Crystal; Symmetry; Case; Method; Remark; Result
magnesium zinc chloride (MgZn₂Cl₆); C2/m; (001) plane strained biaxially by -1.5%; r2SCAN+rVV10; doubtful; harmonic mean of the directional hole effective masses 1.107 m_0
cesium rubidium sodium arsenide (CsRbNaAs); P6₃mc; P = 4 GPa; HSE06; doubtful: two programs disagree under PBEsol; harmonic mean of the directional hole effective masses 1.347 m_0
intermetallic WPd₃Cu₂; P4/mmm; -; r2SCAN+SOC; -; near-Fermi-level density of states (DOS, window half-width ≈ 0.2 eV) 0.532 states/eV per atom
BaAl₂GeO₆; R3̄; -; r2SCAN; -; harmonic mean of the directional hole effective masses 1.906 m_0
intermetallic NiRh₇Pd₂; C2; +1.6% (001) biaxial strain, out-of-plane dimension fixed; PET-OMat-S (machine-learned potential); -; "strain energy per atom 10.97 meV atom⁻¹; ⟨σ∥⟩ (tension positive) 7.498 GPa"
CmPd₃; Pm3̄m; -; HSE12s; -; "near-Fermi-level density of states (DOS, window half-width ≈ 0.4 eV) 0.214 states/eV per atom; maximum spin magnetic moment on a single atom 6.880 μB"
intermetallic W₂IrPtNi₂; P4mm; -; PBEsol; doubtful; near-Fermi-level density of states (DOS, window half-width ≈ 0.2 eV) 0.944 states/eV per atom
sodium lutetium telluride (NaLuTe₂); R3̄m; -; TASK; -; average electron effective mass 0.45 m_0
C₁₄H₁₄N₄O₄; P1̄; P = 4 GPa; HSE06+D3(BJ); -; theoretical bandgap 3.04 eV
C₁₄H₈S₂; P2₁/c; -; rVV10; -; formation energy from the elements -0.05 eV/atom
dinickel germanide; P4/nmm; (001) plane strained biaxially by +2%; r2SCAN; -; "near-Fermi-level density of states (DOS, window half-width ≈ 0.2 eV) 0.282 states/eV per atom; strain energy per atom 7.476 meV atom⁻¹; ⟨σ∥⟩ (tension positive) 4.929 GPa"
Te₂SbAsCl₂; Cm; -; PET-MAD-S 1.6+D3(BJ) (machine-learned potential); -; frequency of the lowest Γ-point optical mode (negative values denote imaginary frequencies) 24.32 cm-1
WMo₂S₂Se₂Te₂; P3m1; -; r2SCAN; doubtful: it includes the strain energy of another functional's geometry; formation energy from the elements -0.59 eV/atom
intermetallic RuPt; P4/mmm; -; r2SCAN; -; "unit-cell edge length a 2.714 angstrom; lattice constant c 3.908 angstrom; density ρ 17.08 g cm⁻³; average nearest-neighbour interatomic distance 2.714 angstrom; shortest bond length from Pt to its first coordination sphere 2.714 angstrom; distance from Pt to its farthest first-shell neighbor 2.739 angstrom"
Tl4SiGeS10; P1; on the lattice of In4SiGeS10; PBEsol; -; theoretical lowest direct bandgap 0.962 eV
intermetallic IrCo₅; P6̄2m; under +1.2% shear between [11̄00] and [0001]; PBEsol+DMFT; -; theoretical bandgap 0.00 eV